DFT results

H_i in the interfacial region of SiO₂ on Si(111), 9.0 Å on the Si side of interface 2, coordinated by 2 Si at charge +1 and by 1 Si at charge -1 by r²SCAN (remark: one site in one model; a metastable level in HSE06; the same calculation in HSE06 missed its lab check) -> E(+1/0) − EV, with EV of Si 0.65 eV, E(0/-1) − EV, with EV of Si 0.52 eV